Computed values

binary-encounter-Bethe (BEB) theory on G0W0 levels//ωB97X-D3(BJ) predicts that gaseous Ge(OEt)4 (name: tetraethoxygermane) (remark: not checked against measurements) has an electron energy at the peak of the ionization cross section of 79 eV.
binary-encounter-Bethe (BEB) theory on G0W0 levels//ωB97X-D3(BJ) gives gaseous Si(OH)(OEt)2 (name: diethoxo(hydroxo)silicon) (remark: not checked against measurements) an electron energy at the peak of the ionization cross section of 80 eV.
binary-encounter-Bethe (BEB) theory on G0W0 levels//ωB97X-D3(BJ) predicts that gaseous AlHI (name: hydridoiodoaluminium) (remark: not checked against measurements) has an electron energy at the peak of the ionization cross section of 50 eV.
binary-encounter-Bethe (BEB) theory on G0W0 levels//ωB97X-D3(BJ) predicts that gaseous SiH2(nPr) (name: dihydrido(propyl)silicon) (remark: not checked against measurements) has an electron energy at the peak of the ionization cross section of 66 eV.
binary-encounter-Bethe (BEB) theory on G0W0 levels//ωB97X-D3(BJ) predicts that gaseous GeMe3I (name: iodotrimethylgermane) (remark: not checked against measurements) has an electron energy at the peak of the ionization cross section of 62 eV.
binary-encounter-Bethe (BEB) theory on G0W0 levels//ωB97X-D3(BJ) gives gaseous MeNO2 (name: nitromethane) (remark: not checked against measurements) an electron energy at the peak of the ionization cross section of 92 eV.
binary-encounter-Bethe (BEB) theory on G0W0 levels//ωB97X-D3(BJ) gives gaseous CI4 (name: tetraiodomethane) (remark: not checked against measurements) an electron energy at the peak of the ionization cross section of 54 eV.
binary-encounter-Bethe (BEB) theory on G0W0 levels//ωB97X-D3(BJ) predicts that gaseous In(OH) (name: hydroxoindium) (remark: not checked against measurements) has an electron energy at the peak of the ionization cross section of 82 eV.
binary-encounter-Bethe (BEB) theory on G0W0 levels//ωB97X-D3(BJ) predicts that gaseous Hdmpd (name: 2,4-dimethyl-1,3-pentadiene) (remark: not checked against measurements) has an electron energy at the peak of the ionization cross section of 72 eV.
binary-encounter-Bethe (BEB) theory on G0W0 levels//ωB97X-D3(BJ) predicts that gaseous BI (name: boron monoiodide) (remark: not checked against measurements) has an electron energy at the peak of the ionization cross section of 55 eV.
binary-encounter-Bethe (BEB) theory on G0W0 levels//ωB97X-D3(BJ) predicts that gaseous Ga(NCO)3 (name: tris(isocyanato)gallium) (remark: not checked against measurements) has an electron energy at the peak of the ionization cross section of 94 eV.
binary-encounter-Bethe (BEB) theory on G0W0 levels//ωB97X-D3(BJ) predicts that gaseous tBu-amd (name: the neutral radical of the N,N'-di-tert-butylacetamidinato ligand) (remark: not checked against measurements) has an electron energy at the peak of the ionization cross section of 74 eV.
binary-encounter-Bethe (BEB) theory on G0W0 levels//ωB97X-D3(BJ) gives gaseous InCl(OH) (name: chloro(hydroxo)indium) (remark: not checked against measurements) an electron energy at the peak of the ionization cross section of 78 eV.
binary-encounter-Bethe (BEB) theory on G0W0 levels//ωB97X-D3(BJ) predicts that gaseous Zn(NH2)2 (name: diamidozinc) (remark: not checked against measurements) has an electron energy at the peak of the ionization cross section of 88 eV.
binary-encounter-Bethe (BEB) theory on Hartree-Fock orbitals with an ωB97M-V threshold predicts that gaseous TePhCl (name: chloro(phenyl)tellurium) (remark: not checked against measurements) has an electron energy at the peak of the ionization cross section of 68 eV.
binary-encounter-Bethe (BEB) theory on G0W0 levels//ωB97X-D3(BJ) gives gaseous HNEtMe (name: ethylmethylamine) (remark: not checked against measurements) an electron energy at the peak of the ionization cross section of 74 eV.